First-principles data

When a 2D sheet of monoclinic Mo$_2$SeTe$_3$ in #10 (N = 4 layers) is calculated with HSE12, the calculated smallest direct gap is 1.567 eV.

When a (100)-oriented tetragonal In$_2$BSb$_3$ surface in #119 (film 8.5 angstroms in thickness) is calculated with HSE06 hybrid DFT (remark: doubtful), the calculated smallest direct gap is 0.239 eV.